Calculated properties

γ-MnO2 (C2/m, no. 12) by r²SCAN => calculated density 5.01 g cm⁻³, signed distance to the hull of all other phases (positive above) 7 meV per atom, E_coh 4.97 eV/atom [observed: MnO2 (pyrolusite, P42/mnm): density = 5.03 g/cm³ (298 K); MnO2 (tetragonal, P42/mnm): cohesive energy = 4.4716 eV per atom (0 K)]
PdBe3 (I4/mmm, no. 139) by r2SCAN, harmonic => r2SCAN frequency of the lowest optical mode at Γ (negative values denote imaginary frequencies) 154 cm^-1, r2SCAN wavenumber of the highest optical mode at Γ excluding the non-analytical term 511 cm^-1, lowest phonon frequency at cell-doubling wave vectors from r2SCAN (negative values denote imaginary modes) -100 cm^-1, frequency of the most unstable phonon mode from r2SCAN (negative, or 0 if all modes are stable) -100 cm^-1, phonon cutoff frequency from r2SCAN 564 cm^-1